compound & symmetry & system & theory & remark & result \\
\hline
C₆H₁₈BGaO & #14 & P = 2 GPa & r2SCAN+D3(BJ)-ATM & - & CBM effective mass 0.91 m_0 \\
In₂O₇Si₂ & #227 & (001) in-plane biaxial strain of +2%, no out-of-plane cell relaxation & revM06 & - & theoretical electronic band gap 5.47 eV \\
C₁₀H₁₀Cl₂HgN₆O₂ & #2 & - & DD-RSH-CAM & - & theoretical direct gap Eg,dir 6.090 eV \\
ordered MgS₀.₂₅Se₀.₇₅ & #25 & - & r2SCAN & - & CBM effective mass 0.24 m_0 \\
CoFe₅ & #38 & uniaxially strained by +1.6% along [100] & r2SCAN & - & average DOS within approximately ±0.2 eV of the Fermi level 0.954 states/eV per atom; spin polarisation near the Fermi level -74.61 %; maximum site-projected spin moment 2.613 μB \\
Na2PbSiSe4 & I-42m & - & PET-OMat-S (machine-learned potential) & - & heat of formation -0.74 eV per atom \\
Co₃Fe₄ & #139 & P = 12 GPa & PBEsol & - & net magnetic moment μ 2.20 μ_B/atom \\
GeHf₃Nb₃Si₂ & #189 & - & r2SCAN & - & theoretical electronic band gap 0.00 eV \\
Bi₂O₆PbSr & #146 & with the lattice vectors of SrBi₂TiO₆ & r2SCAN & doubtful & CBM effective mass 3.06 m_0 \\
CGeSi₁₂ & #160 & (0001) in-plane biaxial strain of +1.5%, no out-of-plane cell relaxation & r2SCAN & - & average nearest-neighbor distance ⟨dNN⟩ 2.283 angstrom; shortest Si nearest-neighbour distance 1.914 angstrom; largest Si–ligand distance in the first coordination shell 2.409 angstrom \\
Cl₂Rb & #139 & -1.5% (110) biaxial strain & PBEsol & - & CBM effective mass 1.23 m_0 \\
Ag₂MgSe₄Sn & #82 & - & HSE06 & - & heat of formation -0.61 eV per atom \\